Simulation summary

| formula | space group | system | functional | remark | result |
|---|---|---|---|---|---|
| InGaZnO4 (amorphous, quench rate = 270 K/ps) | - | Ga atom (bonded to 5 O; 3.74 Å from the defect) at an O vacancy holding one H (charge -1; as H on metal; the missing O was bonded to 2 In and 2 Zn; nearest metals Zn at 1.9 Å, In at 2.0 Å, In at 2.5 Å, Zn at 2.8 Å and In at 3.5 Å) | r2SCAN | not checked against measurements; a learned potential made the glass; metals trap two of the electrons, and in HSE06 such forms are almost never as stable as charge +1; includes a lasting rearrangement of the glass; without the cell's charged background, about 0.2 eV higher per unit of positive charge; with the core hole its sign may differ | initial-state ΔBE(Ga 1s) vs. the Ga mean in the defect-free film 0.01 eV; initial-state contribution to the Ga 1s binding energy shift, referenced to the same atom with no defect present 0.15 eV |
| formation of ZrH2(SH)⁺ by gas-phase elimination of atomic H from the rearranged molecular ion ZrH3(SH)⁺ | - | - | ωB97M-V//ωB97X-D3(BJ) | not checked against measurements | dissociation energy at 0 K 2.13 eV |
| gaseous YH(NHMe)2 | - | name: hydridobis(methylamido)yttrium | CCSD(T)//ωB97X-D3(BJ) | not checked against measurements | vertical IE 8.37 eV; adiabatic ionization energy 7.73 eV; adiabatic electron affinity (AEA) 0.48 eV; vertical photodetachment energy of the anion 0.74 eV |
| amorphous 2:1:1 indium-gallium-zinc oxide | - | Ga atom (neighbours O at 1.82, 1.83 and 1.90 Å; H at 1.59 Å; nearest metal Ga at 3.07 Å; 1.59 Å from the defect) at an O vacancy holding one H (charge -1; as H on metal; the missing O was bonded to 2 In and 1 Ga; nearest metals In at 1.9 Å, Ga at 2.1 Å, In at 2.3 Å, Zn at 2.7 Å and Zn at 3.2 Å) | r2SCAN | such values missed their lab check; a learned potential made the glass; it may ionize in a larger cell; metals trap two of the electrons, and in HSE06 such forms are almost never as stable as charge +1; the sign means little, as η is near 1 | ⁷¹Ga C_Q 14.9 MHz; quadrupolar asymmetry parameter ηQ 0.90 |
| vapor-phase conversion of Rh(CH2CHCH2)3 and Si2H6 into RhH(CH2CHCH2)2 and CH2CHCH2SiH2SiH3 by exchange of ligands | - | - | transition-state theory with Eckart tunneling on ωB97M-V//ωB97X-D3(BJ) | not checked against measurements; part of the path wasn't followed, so the barrier may be higher | common logarithm of the limiting high-pressure reaction probability per collision at 100 °C -19.3; common logarithm of the limiting high-pressure reaction probability per collision at 200 °C -16.3; common logarithm of the limiting high-pressure reaction probability per collision at 300 °C -14.4; common logarithm of the limiting high-pressure reaction probability per collision at 400 °C -13.1 |
| monoclinic HfO2 | P21/c | Rh on Hf's site | r²SCAN with HSE06 band edges | a further charge may be stable | minimum stable charge q_min -3 e |
| C2H6 bound to the Si-terminated (210) face of HfSi (unit cell with b < c < a) | - | - | detailed balance with unit sticking on r²SCAN+rVV10//rev-vdW-DF2 | the same calculation in rev-vdW-DF2 missed its lab check on binding energies | common logarithm of the desorption rate coefficient k_des in s⁻¹ at 200 °C 10.2; common logarithm of the desorption rate coefficient k_des in s⁻¹ at 300 °C 11.0; common logarithm of the desorption rate coefficient k_des in s⁻¹ at 400 °C 11.4 |
| CH3CH2CH3 on Mo(111) | - | - | r²SCAN+rVV10//rev-vdW-DF2 | the same calculation in rev-vdW-DF2 missed its lab check | adsorption energy E_ads (negative = bound) -0.52 eV; ΔEf [CH4(g)/H2(g) reference] 0.99 eV |
| As_2O≡Ga• centre near the interface of Al2O3 on Ga-terminated GaAs(001) | - | 0.5 Å into the GaAs from interface 2, the lower cation-terminated (001) face of GaAs against Al2O3, total charge 0, reaction: Ga• + H2O → Ga-OH + H | RPBE | one path at one site in one model; the released atom ends up bonded, not free; not checked against measurements | saddle-point energy relative to the neutral dangling bond and H2O at infinite separation 1.26 eV |
| amorphous WO3 with 4.1 OH per nm² (a model of tungsten's native oxide) | - | reaction Hf(OiPr)4 → Hf(OiPr)3* + OiPr* (Hf(OiPr)4 = tetraisopropoxohafnium), 1.46 nm² cell, gas at 10 Pa | transition-state theory on HSE06-D3(BJ)//r²SCAN+rVV10 | r2SCAN+rVV10 missed its lab check on sticking probabilities; one patch of a glass that a learned potential made; the product can fall back, so it assumes a further step that takes 1 s; with estimated vibrations | common logarithm of the net per-site reaction rate in s⁻¹ at 150 °C, competition from other reactions ignored -2.6; common logarithm of the net per-site reaction rate in s⁻¹ at 250 °C, competition from other reactions ignored -3.7; common logarithm of the net per-site reaction rate in s⁻¹ at 350 °C, competition from other reactions ignored -6.1; common logarithm of the net per-site reaction rate in s⁻¹ at 450 °C, competition from other reactions ignored -7.9 |
| Cu | Fm-3m | solute element Ru at the (100)-oriented free surface, unreconstructed, with the step along [011], on the vicinal (9 -1 1) surface with terraces 11.4 Å wide, one Ru per 7.6 Å of step, with Ru in place of a step-edge Cu atom | r²SCAN+rVV10 on rescaled PBEsol geometries | relaxed with another moment than this method's | local magnetic moment on Ru 1.6 μ_B |
| wurtzite GaN | P63mc | vacancy of N next to interstitial H, charge +2, C3v symmetry, local vibrational mode: the 2nd highest of 2 | PBEsol at r²SCAN's lattice | the H fills the vacancy; may lie within the host's longitudinal optical band | harmonic vibrational frequency (72-site supercell, single k-point) 728 cm⁻¹ |
| freestanding AlN thin film with (11-20) orientation and 10 cation layers derived from the wurtzite structure (P63mc) | - | in-plane lattice relaxed, with areas as cut, bare | r²SCAN+rVV10 | not checked against measurements | lower principal in-plane strain from the bulk's lattice (positive if tensile) 0.28 %; higher principal in-plane strain from the bulk's lattice (positive if tensile) 0.28 %; energy gained by relaxing the in-plane lattice 0.4 meV per cation |
| gaseous AsI3 | - | name: arsenic triiodide | ωB97X-D3(BJ) | - | E_ZPE 0.064 eV |
| a shorted capacitor of wurtzite GaN (0001) between Ta-ended TaC(111) electrodes | - | 8 cation planes thick, rock-salt TaC strained to fit the film, single domain | LDA on r²SCAN+rVV10 geometries | the same calculation in HSE06 missed its lab check; an interface reacted; a band edge is near the Fermi level in r2SCAN+rVV10, so carriers may spill into the film; in GaN, electron barriers came out too high and hole barriers too low | EC − EF at the interface that the polarisation points away from 0.39 eV; Φn (P pointing toward the interface) -0.02 eV; p-type Schottky barrier with polarisation pointing away from the interface 1.59 eV; hole Schottky barrier height with polarization pointing toward the interface 1.99 eV |
| rutile-type TiO2 with 1 substitutional Zn on the Ti sublattice and 1 vacancy on the O sublattice per 8-formula-unit cell | - | lowest arrangement found, stress-free, space group Cm, the ideal rutile cell's axes a ≤ b, single domain at 0 K and fixed strain | LDA | the same calculation in r2SCAN+rVV10 missed its lab check; the cell is polar, so this may be a frozen ferroelectric's response; undoped rutile TiO2 comes out much too soft | mean zero-frequency dielectric permittivity ε(0) 63.9; static relative permittivity along the a axis 57.6; static dielectric tensor component εbb 57.6; static dielectric constant along c 76.6 |
| Sc-doped wurtzite GaN with Sc on 16.7% of cation sites | - | (0001) film at +1% biaxial strain, one quasi-random Ga40Sc8N48 cell, single domain | r²SCAN+rVV10 | not checked against measurements | 33 component of the piezoelectric stress tensor e 1.44 C/m2; 31 component of the piezoelectric stress tensor e -0.43 C/m2; 15 component of the piezoelectric stress tensor e -0.23 C/m2; thin-film piezoelectric stress constant e31,f (clamped) -0.98 C/m2 |
| diamond cubic Si | Fd-3m | As on Si's site next to interstitial N, charge +1, spin 1/2, about C1 symmetry, nucleus: Si with 4 Si at 2.33 to 2.36 Å, 3.72 Å from the atom with the most spin, the lower in isotropic coupling's size of 2 such | HSE06 | this charge is never the stable one; the isotropic part lacks core polarization | Si-29 contact hyperfine constant -24.2 MHz; anisotropic ²⁹Si hyperfine constant b (A∥ = a + 2b) -3.37 MHz |
| the gas-phase reaction Hf(MeCp)2Me(OMe) + HF → Hf(MeCp)MeF(OMe) + MeCpH | - | - | ωB97M-V//PBE0-D3(BJ) | not checked against measurements; the barrier from the reactants' complex may be much higher | one-step enthalpic barrier at 298 K, measured from the isolated reactants 48.6 kJ mol⁻¹; single-step Gibbs energy of the transition state relative to separated reactants at 298 K and 1 bar 90 kJ mol⁻¹; single-step Gibbs energy of the transition state relative to separated reactants at 500 K and 1 bar 120 kJ mol⁻¹; single-step Gibbs energy of the transition state relative to separated reactants at 700 K and 1 bar 151 kJ mol⁻¹ |
| amorphous Al2O3 with 7.2 OH per nm² | - | reaction [C4H9O3P]H* + MoF6 → [C4H9O3P]MoF5* + HF at a full inhibitor layer of butylphosphonic acid (bound by BuPO3H2 + OH* → PC4H10O3* + H2O; 5.4 per nm²), 1.11 nm² cell, gas at 10 Pa | transition-state theory on optB88-vdW//r²SCAN+rVV10 | not checked against measurements; one patch of a glass that a learned potential made; the reference layer relaxed to a lower form; the slab has a lower form; with estimated vibrations | Arrhenius activation energy at 400 °C, relative to the adsorbed state 1.49 eV; common logarithm of the forward reaction rate coefficient (per second, from the adsorbed state) at 400 °C -0.1; log10(k_rev/s⁻¹) at 400 °C 8.4; log10 of the fraction of impinging molecules that react at 400 °C -12.8 |
| thermal ALD of RuSi with Ru(CO)5 as the first precursor and SiHCl3 then H2 as co-reactants on the Ru/Si-terminated (110) face of CsCl-structured RuSi | - | doses: 10 Pa for 2 s then 100 Pa for 10 s then 100 Pa for 10 s, with 5 s purges | a mean-field microkinetic model on rev-vdW-DF2 (worse than guessing on published processes) | this model missed its lab check; growth from the precursor alone may be false; the model has no sink for the precursor's carbon, so any that stays limits growth; unlimited, CVD-like growth from an endless supply of gas, off the film's composition | net Ru growth per cycle at 300 °C 22000 atoms/nm²; net Si growth per cycle at 300 °C 7.5 atoms/nm² |
| Ge:Hf0.5Zr0.5O2 in the antipolar Pbca phase, 6.25 cation% Ge | - | clamped to the polar phase's (111) plane at -1% biaxial strain, in its own lowest orientation, one quasi-random Hf15Zr15Ge2O64 cell | r²SCAN+rVV10 | - | ECN(O) 3.4; average bond length of O 2.119 Å |
| Cu_i in amorphous AlN | - | Fermi level at mid-gap | DD-PBE0 on r²SCAN geometries | not checked against measurements; a learned potential made the glass | minimum-energy charge state q 1 e |
| NbS | P-6m2 | - | PBEsol + Boltzmann transport | the same calculation in r2SCAN missed its lab check | ρa(673 K), phonon-limited 48.4 μΩ-cm; phonon-limited electrical resistivity along c at 673 K 27.5 μΩ-cm; direction-averaged phonon-limited resistivity at 673 K 38.7 μΩ-cm |
| Kr + Kr system (two neutral atoms in free space) | - | lowest electronic state found, relative to the separate atoms | scalar-relativistic ωB97M-V | the same calculation in r2SCAN missed its lab check on noble gases' repulsion below 80 eV | two-body interaction energy at 3.5 Å separation 0.021 eV; two-body interaction energy at 3.75 Å separation -0.006 eV |
| amorphous 2:3:1 indium-gallium-zinc oxide | - | In atom (bonded to 6 O; 3.99 Å from the defect) at interstitial H (charge -1; as a hydroxyl; nearest metals Ga at 2.3 Å, Ga at 2.4 Å, Ga at 2.5 Å, In at 2.5 Å and In at 2.8 Å) | LAK on r²SCAN geometries | such values missed their lab check, which had only other elements; a learned potential made the glass; it may ionize in a larger cell; metals trap two of the electrons, and in HSE06 such forms are almost never as stable as charge +1; the sign means little, as η is near 1 | C_Q(¹¹⁵In) 126 MHz |
| Cu_3 cluster on the clean wurtzite ZnO(10-10) surface | - | unreacted with the surface | r²SCAN+rVV10 | this method missed its lab check | energy of the heaped or upright form less the flat-lying form 0.70 eV |
| aqueous conversion of [Ni(SO3)(H2O)5] (octahedral, triplet, ligand bound by 1 O) to [Ni(SO3)(H2O)4] (octahedral, triplet, ligand bound by 2 O) | - | balanced by liquid water; ligand, in any protonation state: sulfite | ωB97M-V/SMD//B3LYP-D4 with no outer waters | not checked against measurements | ΔG°(25 °C) 1.9 kJ mol⁻¹ |
| amorphous In-Ga-Zn oxide (In:Ga:Zn = 3:1:2) | - | Zn atom (bonded to 5 O; to 4 O without the defect; 3.89 Å from the defect) at interstitial H (charge -1; as a hydroxyl; nearest metals Zn at 2.3 Å, Zn at 2.5 Å, In at 2.6 Å, In at 2.6 Å and In at 2.9 Å) | HSE06 on r²SCAN geometries | such values missed their lab check; a learned potential made the glass; it may ionize in a larger cell; metals trap two of the electrons, and in HSE06 such forms are almost never as stable as charge +1 | ⁶⁷Zn quadrupole coupling constant (C_Q) -11.9 MHz |
| amorphous In2O3 | - | O atom (bonded to 3 In; 3.45 Å from the defect) at an O vacancy holding two H (charge +2; as one H on metal and a hydroxyl; the missing O was bonded to 4 In; nearest metals In at 2.1 Å, In at 2.5 Å, In at 2.8 Å, In at 2.9 Å and In at 3.5 Å) | LAK on r²SCAN geometries | such values missed their lab check; a learned potential made the glass | oxygen-17 quadrupolar coupling C_Q 4.50 MHz |
| a-InZnO (In:Zn = 1:1) | - | O atom (bonded to 2 In and 3 Zn; to 2 In and 2 Zn without the defect; 3.15 Å from the defect) at interstitial H (charge -1; as a hydroxyl; nearest metals Zn at 2.3 Å, In at 2.5 Å, In at 2.6 Å, In at 2.8 Å and In at 2.8 Å) | HSE06 on r²SCAN geometries | such values missed their lab check; a learned potential made the glass; metals trap two of the electrons, and in HSE06 such forms are almost never as stable as charge +1; includes a lasting rearrangement of the glass | oxygen-17 quadrupolar coupling C_Q -2.73 MHz |
| WSi2 | I4/mmm | shear displacement of 1/2[1-11] across the (110) slip plane, between atomic planes 2.26 Å apart, under 2% tensile biaxial strain in the plane | LDA on r²SCAN geometries | not checked against measurements | γus (normal relaxation only) 2283 mJ/m² |